Computed values

Q: What does r²SCAN give for a nearest-neighbor Au_Si–Li_i pair in diamond cubic Si (M_tot = 2 μ_B at q = 0, M_tot = 1 μ_B at q = -1) (remark: the spin is unsure; other motions may carry the capture; the carrier moves to other atoms on the way, and a lower barrier may exist; such barriers missed their lab check, and real ones can be far lower)?
A: The Marcus capture barrier (electron capture at charge 0) is 0.08 eV.

Q: What does DD-r²SCAN give for Au on Zr's site in monoclinic ZrO2 (P21/c) (net spin 1 μB at charge 0 and 0 μB at charge -1) (remark: one charge is never the lowest (negative U); the host also self-traps holes; such barriers missed their lab check, and real ones can be far lower)?
A: The Marcus capture barrier (hole capture at charge -1) is 0.00 eV.

Task: estimate the HSE06 result for a nearest-neighbor P_C–Ti_Si pair in 4H-SiC (P63mc) (on the quasi-cubic site of C and the quasi-cubic site of Si, net spin 0 μB at charge +1 and 1 μB at charge 0) (remark: such barriers missed their lab check, and real ones can be far lower).
Answer: Marcus capture barrier (electron capture at charge +1) 0.12 eV